compound; system; method; remark; transition level above valence band of Al0.5Ga0.5N (+2/+1) [eV]; transition level below conduction band of Al0.5Ga0.5N (+2/+1) [eV]
near-interface V_N in a pseudomorphic Al0.5Ga0.5N/GaN(0001) heterostructure; 6.1 Å into the GaN from interface 2, the N face, (000-1), of GaN against Al0.5Ga0.5N, at a site bonded to 4 Ga; HSE06; "one site in one model; a metastable level; this method missed its lab check"; 0.65; 3.50